compound; symmetry; system; theory; result
CaZn3O4; Amm2, no. 38; -; MACE-MPA-0+D3(BJ) (machine-learned potential); energy of formation -1.89 eV per atom
NaLiBa6N2; P-6m2, no. 187; (0001) in-plane biaxial strain of +3%; GGA-PBEsol; strain normal to the (0001) plane -0.229 %